Calculated properties

crystal & symmetry & case & method & remark & result \\
\hline
Au$_2$Ag$_6$Sb & Immm, No. 71 & (010) surface plane, d$_{slab}$ = 13.0 Å & r²SCAN & - & vacuum work function 4.1 eV \\
Sc3NiAl5 & P-62m & - & r²SCAN & - & computed energy gap 0.0 eV \\
L12 NbRu$_3$ & - & Ge incorporated on the Nb sublattice, 12.5% Ge doping & r²SCAN & - & length of lattice vector a 3.864 Å; average distance from the dopant site to its 12 nearest neighbors 2.696 Å; relative change in volume per atom -0.600 % \\
ordered W$_{0.6}$Mo$_{0.4}$S$_2$ & Cm, No. 8 & 2D sheet, number of layers: 2 & r2SCAN+D3(BJ)-ATM & doubtful & conduction band minimum below the vacuum level 4.2 eV \\